Computed values

r2SCAN meta-GGA gives an In atom (neighbours O at 2.02, 2.10, 2.12, 2.14 and 2.43 Å; nearest metal Zn at 2.89 Å; 2.45 Å from the defect) at an O vacancy (charge +2; the missing O was bonded to 2 In and 1 Zn; nearest metals Zn at 2.0 Å, In at 2.5 Å, In at 2.6 Å, Zn at 2.8 Å and Zn at 3.0 Å) in amorphous InGaZnO4 cooled from the melt at 270 K/ps (remark: not checked against measurements; a learned potential made the glass; includes a lasting rearrangement of the glass; without the cell's charged background, about 0.2 eV higher per unit of positive charge; with the core hole its sign may differ) an initial-state ΔBE(In 1s) vs. the In mean in the defect-free film of 0.22 eV and an In 1s binding energy shift in the initial-state approximation, relative to the same atom without the defect of 0.38 eV.
r2SCAN on r2SCAN+rVV10 geometries predicts that a surface Ru atom (bonded to 2 H and 9 Ru, and to Sn of the adsorbate; 0.1 Å above the adsorbate-free surface's top heavy atom) beside reacted Sn(NMe2)4 (split into C6H18N3Sn (on Ru) and C2H7N (with H from the slab, with no bond to the surface)) on Ru(0001) with one fcc-bound H atom per top-layer Ru atom (adsorbed at a surface density of 0.99 × 10¹⁴ per cm²) (remark: other products may be lower) has a Bader charge on Ru in the ground state of -0.01 e and a Bader charge of Ru with the core hole (hole charge included) of -0.31 e.
LAK ΔSCF on r2SCAN geometries gives an O atom (neighbours In at 2.11 Å (which has 5 O), In at 2.12 Å (6 O), In at 2.13 Å (6 O), In at 2.34 Å (6 O)) in In2O3 (amorphous) (quenched structure 3, no defects) (remark: not checked against measurements; a learned potential made the glass) an O 1s core-level binding energy shift relative to the O average in the defect-free film of 0.43 eV.
PBEsol on r2SCAN+rVV10 geometries gives perovskite CaTiO3 with 2 Ca replaced by La and 2 Ti by Al in a supercell of 8 formula units (P1, one SQS, σij = 0, pseudocubic frame with a ≤ b ≤ c) (remark: this method missed its lab check) a high-frequency dielectric constant along a of 5.65, an optical dielectric constant along the b axis of 5.65 and an optical dielectric constant along the c axis of 5.74.
RPBE//rev-vdW-DF2 gives cyclo[CCH(O)CHCHCHCH]* on Mo(111) (remark: the same calculation in rev-vdW-DF2 missed its lab check) a ΔEf (vs. H2O(g), CH4(g), H2(g)) of 7.13 eV.
r2SCAN+rVV10 gives In-substituted AlN (layered hexagonal, no buckling allowed, 16.7 cation% In in total, packed plane by plane into adjoining basal planes) (variable-cell relaxation to zero stress, Al40In8N48 supercell) a cell volume normalized per cation site of 21.29 Å³ and a c/a axial ratio of 1.281.
RPBE//rev-vdW-DF2 gives the reaction Al(dmap)I* → AlI* + dmap* on Al-terminated θ-CuAl2(001) (dmap: 1-dimethylamino-2-propoxide) (remark: DFT didn't follow the whole path) a forward barrier Ea,fwd, referenced to the adsorbed reactant of 1.47 eV.
r2SCAN molecular dynamics gives one impact of a neutral 25 eV H atom on fluorinated monoclinic HfO2(-111) surface with 18.3 F atoms per nm² (incident along the normal, aimed at a point 0.1 Å from the highest Hf atom, on a line that passes 0.54 Å from F 1.8 Å above the top and 0.10 Å from Hf at the top, slab at 0 K) (remark: one trajectory, not a mean) a kinetic energy of the atoms remaining in or on the target in the last MD frame (81 fs) of 0.89 eV, a final ΔE_pot (t = 81 fs) of 1.56 eV and an energy extracted by the damping forces emulating the rest of the solid over the whole 81 fs run of 0.02 eV.
PBEsol on r2SCAN geometries gives interstitially incorporated Cu in amorphous Cu50Zr50 (inserted into the largest voids, then relaxed, average over sites) (remark: not checked against measurements; a learned potential made the glass) a solution energy with respect to elemental bulk Cu of 0.06 eV.
ωB97M-V without VV10//ωB97X-D3(BJ) predicts that gaseous InF3(SMe2) (name: (dimethyl sulfide)trifluoroindium) (remark: not checked against measurements) has a static electronic polarizability (αxx + αyy + αzz)/3 of 11.5 Å³.
r2SCAN on r2SCAN+rVV10 geometries gives an O atom (in Cl2HMoO2; bonded to Mo) of reacted MoO2Cl2 (turned into Cl2HMoO2 (with H from the slab, on Si)) on Si(110) slab with every first-layer Si singly terminated by H (adsorbed at a surface density of 0.80 × 10¹⁴ per cm²) (remark: other products may be lower) a Bader charge on O in the ground state of -0.74 e.
ωB97X-D3(BJ) predicts that gaseous AlF3(CO)⁺ (doublet, in loosely held pieces, cation of: carbonyltrifluoroaluminium) (remark: DFT may falsely share the charge between the ion's pieces) has a q_Hirshfeld(Al) of 1.02 e, a min. signed Hirshfeld charge on one F atom of -0.24 e, a most positive fluorine Hirshfeld atomic charge of -0.02 e, a Hirshfeld spin population on the Al atom of 0.02, a lowest Hirshfeld atomic spin density among the F atoms of 0.00 and a most positive spin population of an individual fluorine atom from Hirshfeld analysis of 0.27.
r2SCAN meta-GGA gives O interstitial near the amorphous Al2O3/amorphous InGaZnO4 interface (2.3 Å into the amorphous Al2O3 from interface 1, bonded to 1 Al + 1 In + 1 O at charge +1, bonded to 2 Al + 1 In at charge -2, Fermi level at the VBM of amorphous InGaZnO4, against O2 molecules) (remark: one site in one model; includes a wider rearrangement of the stack; the defect moves or rebonds away from this site; not converged with the cell's size; not checked against measurements) an E^f (q = -1) of 1.46 eV.
r2SCAN with a full core hole predicts that a hydroxyl's O at interstitial H (charge +1) in amorphous In-Ga-Zn-O (In:Ga:Zn = 1:1:2) (remark: such values missed their lab check; a learned potential made the glass; some sites include a lasting rearrangement of the glass) has an avg. O K-edge XAS ΔE_onset (3 sites bonded to 1 Ga + 1 Zn, ref. same atom without defect) of 1.77 eV, an avg. O K-edge XAS ΔE_onset (4 sites bonded to 2 In + 1 Zn, ref. same atom without defect) of 1.90 eV, an avg. O K-edge XAS ΔE_onset (3 sites bonded to 1 In + 2 Zn, ref. same atom without defect) of 1.97 eV, a first-moment (centroid) shift ΔE of the O K-edge absorption versus the same atom in the defect-free host, mean for 16 sites of 0.89 eV, a defect-induced shift of the O K-edge XAS centroid for the same atom (lowest of 16 sites) of 0.33 eV and a first-moment (centroid) shift ΔE of the O K-edge absorption versus the same atom in the defect-free host, highest of 16 sites of 1.24 eV.
r2SCAN-D4//ωB97X-D3(BJ) gives the entrance-channel complex of the gas-phase WOF4 + N2H4 → WO(NH2NH)F3 + HF protolysis (total electron spin 0) (remark: not checked against measurements) an enthalpy relative to the separated reactants at 298 K of -109.8 kJ/mol.
r2SCAN+rVV10 gives a shorted capacitor of tetragonal (P4mm) PbTiO3 (001) between V(001) electrodes (16 cation planes thick, ending in TiO2 below and PbO above, bcc V strained to fit the film, abrupt single-domain model, polarized toward the top interface) (remark: not checked against measurements; the electrode is strained by up to 7.9%) an εzz at the film center (relative to bulk at the same in-plane lattice) of 1.0 %.
r2SCAN+rVV10 predicts that a gain peak (mostly the N-H stretch of weakly hydrogen-bonded NH bonded to two Si) in the infrared difference spectrum (after less before, reacting groups only, field normal to the surface, 20 cm-1 line width) of the step N-H* + SiH2I2 → N-SiH2I* + HI on β-Si3N4(0001) with 6.0 NH2 and 6.0 NH per nm² (1.5 nm² cell) (remark: not checked against measurements; the product may have lower forms) has a gain in integrated IR intensity per cell, taken as that of one line of matching height of 14 km/mol.
a collision-limit estimate on PBE0-D3(BJ) gives the gas-phase reaction MoEtCl5 → MoCl5 + Et (remark: not checked against measurements; at the collision or kT/h limit) a log10(k∞,max/s⁻¹) at 200 °C of 13.0.
PBEsol ΔSCF on r2SCAN+rVV10 geometries gives an F atom (bonded to 2 Al of the surface; one of 2 alike) of reacted XeF2 (split into Xe (with no bond to the surface) and 2 × F (on Al)) on bare NiAl(110) surface (adsorbed at a surface density of 1.08 × 10¹⁴ per cm²) (remark: its lab check passed, but had no case like this; other products may be lower) a binding energy of the F 1s photoemission line (zero at the Fermi level, calibrated using one measured line) of 684.96 eV.
r2SCAN + Boltzmann transport with a constant mean free path predicts that β-Mn-type Mo3Al2C (structure optimized with r2SCAN) (remark: this method missed its lab check) has an ordinary Hall coefficient for ωcτ ≪ 1 at 295 K (RH < 0 for electrons) of 8.86 ×10⁻¹⁰ m³/C.
r2SCAN+rVV10//rev-vdW-DF2 predicts that CH2CH(CH2)O/Rh(211) (remark: the same calculation in rev-vdW-DF2 missed its lab check; the slab's lower magnetic state isn't used) has a ΔEf (vs. CH4(g), H2O(g), H2(g)) of 2.89 eV.
rev-vdW-DF2 on r2SCAN+rVV10 geometries gives one He atom in amorphous phase of Al3O3N (one cell's bottleneck, ring atoms: 5 Al + 1 N + 4 O, center to nearest atom of undisturbed glass: 0.96 Å, shortest contact: He–Al 2.10 Å) (remark: not checked against measurements; a learned potential made the glass; bonds of the glass change) an energy barrier for permeation from the gas phase to the highest saddle point on the most favourable path through the glass of 1.46 eV and a percolation barrier for diffusion through the glass, measured from the deepest site of 0.95 eV.
PBEsol ΔSCF on r2SCAN geometries predicts that an O vacancy defect (VO) in sinoite (disilicon dinitride oxide) (charge 0, atom: N with 3 Si at 1.73 to 1.76 Å, 2.5 Å from the defect) (remark: such values missed their lab check) has a N 1s core-electron binding energy shift (ΔCEBE) relative to the pristine lattice of -0.05 eV.
optB88-vdW//rev-vdW-DF2 predicts that Ta(HBr)(NH)Br3* decomposition to Ta(NH)Br3* and HBr* over the N-terminated (10-11) facet of epsilon-TaN (remark: the same calculation in rev-vdW-DF2 missed its lab check) has a forward barrier Ea,fwd, referenced to the adsorbed reactant of 0.08 eV.
HSE06 hybrid DFT predicts that Sn substituting for Ga, with H added, near the a-HfO2/a-InGaZnO4 interface (6.2 Å from interface 1 on the amorphous InGaZnO4 side) (remark: one site in one model) has a net spin polarization N↑ − N↓ in charge state 0 of 0.00 μ_B.
r2SCAN on PBEsol geometries predicts that randomly placed interstitial C atoms in Ta [Im-3m] (3.0 per 100 lattice sites) has an electronic density of states at the Fermi energy, N(EF) of 1.1 states/(eV atom).
r2SCAN meta-GGA gives gallium monoarsenide [F-43m] (compressive loading in the [111] direction, uniaxial stress state) (remark: past the first instability in r2SCAN) a lateral strain normal to both the load axis and [1-10] at 20% axial compression of 6.0 %, a lateral strain normal to both the load axis and [1-10] at 22% axial compression of 7.0 % and a lateral strain normal to both the load axis and [1-10] at 24% axial compression of 8.3 %.
PBEsol ΔSCF on r2SCAN+rVV10 geometries predicts that a surface Co atom (bonded to 7 Si, and to Si of the adsorbate; 0.6 Å below the adsorbate-free surface's top heavy atom) beside intact adsorbed Si(OEt)4 on clean Si-Co-Si trilayer-terminated CoSi2(111) (adsorbed at a surface density of 0.91 × 10¹⁴ per cm²) (remark: its lab check passed, but had no case like this; its calibration, in a metal, may not carry over) has a binding energy of the Co 2p3/2 photoemission line (zero at the Fermi level, calibrated using one measured line) of 778.88 eV.
transition-state theory on HSE06-D3(BJ)//r2SCAN+rVV10 predicts that the reaction O-H* + Zr(NMe2)4 → O-Zr(NMe2)3* + HNMe2 (Zr(NMe2)4 = tetrakis(dimethylamido)zirconium) at a full inhibitor layer of acetic acid (bound by AcOH + OH* → C2H3O2* + H2O; 3.4 per nm²), less one molecule per cell, on amorphous SiO2 with 4.1×10¹⁴ OH/cm² (surface cell area 1.45 nm², p = 10 Pa) (remark: not checked against measurements; from a constrained structure, not a true saddle; one patch of a glass that a learned potential made; the slab has a lower form; with estimated vibrations) has a log10 of the site-normalized net reaction rate in s⁻¹ at 150 °C, with competing channels neglected of 3.9, a log10 of the site-normalized net reaction rate in s⁻¹ at 250 °C, with competing channels neglected of 2.3 and a log10 of the site-normalized net reaction rate in s⁻¹ at 350 °C, with competing channels neglected of 1.1.
PW6B95-D3(BJ)//ωB97X-D3(BJ) predicts that the addition reaction Ta((CH3)3CN)(N(CH3)2)3(g) + N2H4(g) → Ta((CH3)3CNH)(N(CH3)2)3(NH2NH)(g) (remark: not checked against measurements) has an enthalpy barrier at 298 K with respect to the free reactants on the singlet potential energy surface of 56.7 kJ/mol.
HSE06 on r2SCAN geometries gives an O atom (bonded to 1 In, 1 Ga and 1 Zn; 3.53 Å from the defect) at an O vacancy holding one H (charge +1; as H on metal; the missing O was bonded to 1 In, 1 Ga and 1 Zn; nearest metals Ga at 2.0 Å, Zn at 2.3 Å, In at 2.7 Å, Zn at 3.3 Å and Zn at 3.5 Å) in amorphous In-Ga-Zn oxide (In:Ga:Zn = 1:3:6) (remark: such values missed their lab check; a learned potential made the glass; includes a lasting rearrangement of the glass) a nuclear quadrupole coupling constant C_Q of ¹⁷O of 5.40 MHz.
ωB97M-V//ωB97X-D3(BJ) gives the gas-phase dissociation BCl(NH3)⁻ (in loosely held pieces) → B(NH3)⁻ (as loosely held pieces) + Cl (remark: not checked against measurements; the ion is at best metastable; a dipole-bound anion wouldn't show in this basis) a dissociation energy D_0 of 1.14 eV.